Simulation summary

r2SCAN run on a-InGaZnO (In:Ga:Zn = 1:3:2), Ga atom (neighbours O at 1.86, 1.87, 1.91, 1.92 and 2.10 Å; nearest metal Ga at 2.80 Å; 2.49 Å from the defect) at interstitial H (charge +1; as a hydroxyl; nearest metals Ga at 2.5 Å, In at 2.6 Å, Zn at 2.7 Å, Ga at 2.9 Å and Ga at 3.3 Å) (remark: such values missed their lab check; a learned potential made the glass) finished: nuclear quadrupole coupling constant C_Q of ⁷¹Ga = 5.6 MHz, ηQ = 0.60